Formula  Space group  Functional  Remark  Formation energy [eV per atom]  measured
Hf2ZrMoO8  Amm2  DFT (LDA)  doubtful: it includes the strain energy of another functional's geometry  -3.34  -
Bi1 Ge2 S5 Sb1  Cm  DFT-PBEsol  -  -0.29  -
Cu1 Ga1 H4 O4  P2/m  MACE-MPA-0 (machine-learned potential)  doubtful: it includes the strain energy of another functional's geometry  -1.11  -
YAlO3 (yttrium monoaluminate)  R3m  MACE-MPA-0+D3(BJ) (machine-learned potential)  -  -3.11  YAlO3 (perovskite, Pnma): formation enthalpy = -1813.4 kJ/mol (298 K)